Computed values

[RPBE//rev-vdW-DF2] Al(CH3)3 adsorbed on Al-terminated θ-CuAl2(001) precovered with 2.2 dmap per nm², 1.83 nm² cell, dmap: 1-dimethylamino-2-propoxide (remark: the same calculation in rev-vdW-DF2 missed its lab check on clean surfaces; the surface itself rearranges; the clean surface's cell may differ in width; it binds differently on the clean surface): change in adsorption energy from the clean surface (positive if weaker) = 0.00 eV
[HSE06 on r²SCAN geometries] amorphous phase of In-Ga-Zn-O with 3:2:1 cation stoichiometry, In atom (bonded to 5 O; 2.99 Å from the defect) at an O vacancy (charge +2; the missing O was bonded to 2 In and 1 Ga; nearest metals In at 2.2 Å, Ga at 2.3 Å, In at 2.6 Å, In at 3.0 Å and Ga at 3.4 Å) (remark: such values missed their lab check, which had only other elements; a learned potential made the glass): quadrupole coupling C_Q of ¹¹⁵In = 201 MHz